At the RPBE//rev-vdW-DF2 level, the reaction Si(CH3)(OC(CF3)(CHC(CF3)(O)))* → SiOC(CF3)(CHC(CF3)(O))* + CH3* on Ru(0001) shows an activation barrier from the adsorbed reactant of 1.18 eV.
At the CCSD(T)//PBE0-D3(BJ) level, the gas-phase reaction GaMe2(iPr-amd) → GaMe2 + iPr-amd (iPr-amd: N,N'-diisopropylacetamidinato) (remark: not checked against measurements) shows a bond dissociation enthalpy at 298 K of 426.3 kJ/mol.
At the r2SCAN-D4//ωB97X-D3(BJ) level, the gas-phase ligand exchange Ir(acac)(CO)2 + AlH(CH3)2 → IrH(CO)2 + Al(acac)(CH3)2 (acac: acetylacetonate) (remark: not checked against measurements) shows a reaction enthalpy at 298 K of -71.1 kJ/mol.
At the LAK on r2SCAN geometries level, an In atom (neighbours O at 2.01, 2.10, 2.21, 2.23 and 2.28 Å; nearest metal Zn at 3.01 Å; 2.24 Å from the defect) at an O vacancy (charge +1; the missing O was bonded to 1 In, 1 Ga and 2 Zn; nearest metals Zn at 1.9 Å, Zn at 1.9 Å, In at 2.2 Å, Ga at 2.9 Å and Ga at 3.6 Å) in amorphous In-Ga-Zn oxide (In:Ga:Zn = 1:1:2) (remark: not checked against measurements; a learned potential made the glass; it may ionize in a larger cell; the isotropic part lacks core polarization; this form is never the stable one in HSE06) shows an isotropic ¹¹⁵In hyperfine coupling of 113 MHz, a principal ¹¹⁵In hyperfine value (smallest in size) of 92.0 MHz, a principal ¹¹⁵In hyperfine value (middle in size) of 98.0 MHz and a principal ¹¹⁵In hyperfine value (largest in size) of 149 MHz.
According to r2SCAN+rVV10, titanium-doped HfO2, antipolar orthorhombic phase (Pbca), dopant concentration 6.25% of cation sites (epitaxial constraint: polar phase (001), biaxial strain -3%, orientation of lowest energy for this phase, 1 SQS, Hf30Ti2O64) has a mean Bader charge of Ti of 2.36 e, a mean Bader charge of Hf of 2.73 e and a mean Bader charge of O of -1.35 e.
At the r2SCAN level, the polar Pca2₁ phase of Hf0.5Zr0.5O2 with 12.5 cat.% Lu and compensating vacancies on 3.12% of O sites (stress-free, one SQS (Hf14Zr14Lu4O62), homogeneous switching, polar layers become spacers and spacers become polar) (remark: not checked against measurements) shows a switching barrier of 39.2 meV per formula unit, an energy of the reversed state relative to the start, with the dopants left in place of 34.9 meV per formula unit and a spontaneous polarization (half the charge switched along c) of 40.4 μC/cm².
At the optB88-vdW on rev-vdW-DF2 geometries level, an ordered monolayer of the phosphonic acid C12H27O3P (R-PO(OH)2 → RPO3H* + H*, R = dodecyl, H* on a surface anion) on bare monoclinic ZrO2(-111) (4.51 molecules per nm², 2 per cell) (remark: not checked against measurements; a proton has passed between the heads, so the equation gives their average form) shows a reaction energy per molecule (from the uncoated surface and the gas, negative if favourable) of -3.93 eV.
At the scalar-relativistic Hartree-Fock level, the isolated neutral Sc–Ta diatomic system (collision: head-on, energy: CM frame, electronic state: lowest found) (remark: not checked against measurements; lacks spin-orbit coupling, which matters here) shows a distance of closest approach (at 3 eV) of 1.991 Å, a distance of closest approach (at 10 eV) of 1.630 Å, a distance of closest approach (at 30 eV) of 1.365 Å and a distance of closest approach (at 100 eV) of 1.080 Å.
At the LAK on r2SCAN geometries level, an In atom (neighbours O at 2.01, 2.06, 2.13 and 2.13 Å; nearest metal In at 3.17 Å; 2.3 Å from the defect) at an O vacancy (charge +1; the missing O was bonded to 2 In and 1 Zn; nearest metals Zn at 1.9 Å, In at 2.3 Å, In at 2.5 Å, Ga at 3.1 Å and Ga at 3.8 Å) in a-InGaZnO4 at a low density of 5.24 g/cm³ (remark: a learned potential made the glass; this form is never the stable one in HSE06) shows a net s spin on the atom (in its PAW sphere) of 0.009 electrons, a net p spin on the atom (in its PAW sphere) of 0.003 electrons and a net d spin on the atom (in its PAW sphere) of 0.005 electrons.
According to r2SCAN-D4//ωB97X-D3(BJ), the formation of the loosely bound complex Au(NH3)⁻ and a free Cl atom by DEA to AuCl(NH3) in the gas phase (remark: not checked against measurements) has a thermochemical threshold energy at 0 K of 2.54 eV.
At the r2SCAN+rVV10//rev-vdW-DF2 level, the elementary step *MoCl4 + *AlH2 → *AlH2Cl + *MoCl3 on the Mo(110) surface (remark: this method puts whole depositions too far uphill) shows a reaction energy (each species adsorbed separately) of 0.45 eV.
At the HSE06 on r2SCAN+rVV10 geometries level, a freestanding HfO2 membrane with (001) faces and 8 cation layers, derived from the tetragonal P42/nmc polymorph (Miller indices refer to a 3.6 × 3.6 × 5.2 Å cell, 2 O per 25 Å² cell on each surface replaced by 2 F each) (remark: not checked against measurements; the film left that phase as it relaxed, and what it became depends on the search; the k-mesh can miss a band edge) shows an ionisation energy (mean of both faces) of 9.45 eV, an electron affinity (mean of both faces) of 3.23 eV and a calculated band gap (counting any surface states) of 6.2 eV.
At the rev-vdW-DF2 level, F in place of one Pd atom 1.9 Å below the Pd(100) surface (remark: this method missed its lab check on pure metals; metastable, as the impurity lies over 1 eV lower away from the site) shows a substitution energy (F taken from gaseous HF minus ½ H2, Pd returned to solid Pd) of 2.70 eV and a segregation energy (from the like site 3.9 Å deep, negative if this site is favored) of 0.06 eV.
According to r2SCAN+rVV10, the polar Pca2₁ phase of ZrO2 with 12.5 cat.% Sc and F on 6.25% of anion sites (no applied stress, one SQS realization with cell contents Zr28Sc4O60F4) has a volume per cation site of 33.85 Å³ and a mean polar displacement of the anions from their fluorite sites of 0.287 Å.
According to r2SCAN, Ti segregated to the coincidence interface between Cu(111) and Ru(0001) (ground-state site, 1 solute atom / 0.72 nm², 13:12 surface-cell match, in-plane rotation 16.1°, strain in Ru -2.7% and -2.7%) (remark: an idealized interface, with no sites tried inside the Ru) has a shortest Ti-Ru distance from the solute of 2.27 Å, a shortest Ti-Cu distance from the solute of 2.57 Å, a Bader charge of the Ti solute of 1.38 e and a Voronoi volume of the Ti solute of 13.1 Å³.
According to r2SCAN+rVV10//rev-vdW-DF2, SiI3OH* on Si-terminated t-MoSi2(112) (remark: the same calculation in rev-vdW-DF2 missed its lab check on binding energies) has a harmonic free energy of adsorption at 10 Pa (200 °C) of 0.53 eV, a harmonic free energy of adsorption at 10 Pa (300 °C) of 0.82 eV and a harmonic free energy of adsorption at 10 Pa (400 °C) of 1.10 eV.